Simulation summary

YSO [Cmce, No. 64], Cuᵢ⁰ center, vs. pure elements, 36 atoms/cell by r2SCAN+D3(BJ)-ATM → formation energy 3.4 eV
ordered Ge₀.₂Si₀.₈C [C2, No. 5], C_Si⁰ center (3-fold site), vs. pure elements, 40 atoms/cell by BLYP (remark: doubtful: it includes the strain energy of another functional's geometry) → formation energy 1.4 eV
baryte (barium sulfate), V_S⁰ center, vs. pure elements, 48 atoms/cell by DFT-r2SCAN → formation energy 13.8 eV
In₅Te₆ [C2/m, No. 12], V_Te⁰ center (site 1 of 2), 33-atom supercell, In-rich conditions by DFT-PBEsol → formation energy 1.0 eV
InGa2AlO6 [R-3], neutral Al interstitial, 40-atom cell, from the pure elements by TM (remark: doubtful: it includes the strain energy of another functional's geometry) → formation energy 0.9 eV
Zn₄TaZr₅ [P4/mmm, No. 123], V_Zr⁰ center (site 1 of 3), vs. pure elements, 40 atoms/cell by DFT-r2SCAN → formation energy 2.3 eV
Ru₂BaGe₂ [Fddd, No. 70], V_Ge⁰ center, vs. pure elements, 30 atoms/cell by r2SCAN+SOC (remark: doubtful: it includes the strain energy of another functional's geometry) → formation energy 4.4 eV
ordered Sn₀.₀₆₂₅Ge₀.₇₅Si₀.₁₈₇₅ [P3m1, No. 156], Sn_Ge⁰ center (site 3 of 12), vs. pure elements, 64 atoms/cell by DFT-HSE06 (remark: doubtful: it includes the strain energy of another functional's geometry) → formation energy 0.3 eV
Ga₂BaGe₂ [Cmcm, No. 63], V_Ga⁰ center, vs. pure elements, 30 atoms/cell by DFT-HSE06 (remark: doubtful: it includes the strain energy of another functional's geometry) → formation energy 1.8 eV
Ta₂O₅ (tantala) [Cmmm, No. 65], Oᵢ⁰ center, 28-atom supercell, Ta-rich conditions by PET-OMAD-S (machine-learned potential) → formation energy 4.7 eV
TlHgRbCl₆ [P312, No. 149], Tlᵢ⁰ center, vs. pure elements, 27 atoms/cell by DFT-HSE06 (remark: doubtful: it includes the strain energy of another functional's geometry) → formation energy 0.1 eV
Pt₂SnTaSe₈ [Pm, No. 6], Ta_Pt⁰ center (site 1 of 2), vs. pure elements, 24 atoms/cell by HSE06+D3(BJ) (remark: doubtful: it includes the strain energy of another functional's geometry) → formation energy -1.2 eV
AuPd [C2/m, No. 12], Hᵢ⁰ center, 36-atom supercell, Au-rich conditions by r2SCAN+SOC (remark: doubtful: it includes the strain energy of another functional's geometry) → formation energy -0.1 eV
AlFeBi₂O₆ [R3̄, No. 148], Al_Fe⁰ center, vs. pure elements, 40 atoms/cell by DFT-HSE06 (remark: not the ground state; doubtful: it includes the strain energy of another functional's geometry) → formation energy -3.5 eV
CoPt4Ni3Si8 [Pm], neutral Pt vacancy (site 1 of 4), 32-atom cell, from the pure elements by r2SCAN+rVV10 (remark: doubtful: it includes the strain energy of another functional's geometry) → formation energy 2.4 eV
Al₇P₅As₂ [R3m, No. 160], Alᵢ⁰ center, vs. pure elements, 56 atoms/cell by DFT-r2SCAN (remark: doubtful) → formation energy 4.2 eV
GaNi₂AgF₈ [Cmmm, No. 65], Ga_Ni⁰ center, vs. pure elements, 24 atoms/cell by DFT (LDA) (remark: doubtful: it includes the strain energy of another functional's geometry) → formation energy -2.3 eV
AgPdBaSb₂ [P4/nmm, No. 129], V_Ba⁰ center, vs. pure elements, 30 atoms/cell by DFT-PBEsol → formation energy 4.1 eV
Pt₈Y₃Ca [P3m1, No. 156], V_Y⁰ center (next to 12 Pt and 4 Y), vs. pure elements, 36 atoms/cell by MS-B86bl (remark: doubtful: it includes the strain energy of another functional's geometry) → formation energy 2.7 eV
SnGa₇Ba₂ [P4̄m2, No. 115], Gaᵢ⁰ center, vs. pure elements, 30 atoms/cell by r2SCAN+SOC (remark: doubtful: it includes the strain energy of another functional's geometry) → formation energy 2.0 eV
Ta4NbMo3 [Pmmm], neutral Nb-on-Ta antisite (next to 6 Mo, 2 Nb and 6 Ta), 32-atom cell, from the pure elements by r2SCAN+SOC (remark: doubtful: it includes the strain energy of another functional's geometry) → formation energy 0.1 eV
AuPS2, neutral S-on-P antisite in a sheet, 32-atom cell, from the pure elements by DFT-r2SCAN → formation energy 2.2 eV
ordered Zr₀.₅Ti₀.₅SiSe [P4mm, No. 99], V_Zr⁰ center, vs. pure elements, 48 atoms/cell by r2SCAN+D3(BJ)-ATM → formation energy 5.0 eV
Pd2AuSn [P4/mmm], neutral Au vacancy, 32-atom cell, from the pure elements by r2SCAN+D3(BJ) → formation energy 0.7 eV
AlPd₄Ca₂Ge₃ [P4̄m2, No. 115], V_Pd⁰ center (site 3 of 3), vs. pure elements, 30 atoms/cell by DFT-HSE06 (remark: doubtful: it includes the strain energy of another functional's geometry) → formation energy 2.1 eV
Hf5ZrN6 [Cm], neutral C interstitial, 36-atom cell, from the pure elements by r2SCAN+D3(BJ) → formation energy 4.7 eV
Hf₂Y₂N₃ [C2/m, No. 12], V_N⁰ center (next to 3 Hf and 3 Y), vs. pure elements, 35 atoms/cell by PET-OMat-S (machine-learned potential) → formation energy 4.2 eV
SnGe₅Se₃Te₃ [Cm, No. 8], Se_Ge⁰ center (site 5 of 5), vs. pure elements, 36 atoms/cell by DFT-HSE06 (remark: doubtful: it includes the strain energy of another functional's geometry) → formation energy 1.5 eV
Ga₄In₂P₃As₃ [P1, No. 1], As_In⁰ center (next to 2 As and 2 P), vs. pure elements, 24 atoms/cell by DFT-PBEsol → formation energy 1.4 eV
Al₄PtRh₃ [P4/mmm, No. 123], Pt_Al⁰ center (next to 8 Rh), vs. pure elements, 32 atoms/cell by PET-OMAD-S (machine-learned potential) (remark: doubtful: it relaxed to a cell whose proportions differ from the given one's by over 8%) → formation energy 2.0 eV
In₂PdIrMg₄ [P6̄m2, No. 187], V_Ir⁰ center, vs. pure elements, 32 atoms/cell by SG4 (remark: doubtful: it includes the strain energy of another functional's geometry) → formation energy 1.5 eV
AlTi₅Sb₂ [C2/c, No. 15], V_Al⁰ center, vs. pure elements, 32 atoms/cell by DFT-PBEsol → formation energy 3.2 eV